A Tc-for-Ga substitution in wurtzite gallium nitride (ground-state structure at each charge state q) was studied in HSE06 hybrid DFT (remark: not checked against measurements), where its relaxation volume ΔV_rel of the 0 charge state equals 3.7 Å^3, its strain derivative of the formation energy in charge state 0 under tensile biaxial strain in the (001) plane equals -97 meV/% and its strain coefficient of the formation energy for uniaxial stress along [100], tension positive, charge state q = 0 equals -33 meV/%.